According to HSE, Sn6Te3SeS2 [C2/m] has a theoretical bandgap energy of 0.0 eV.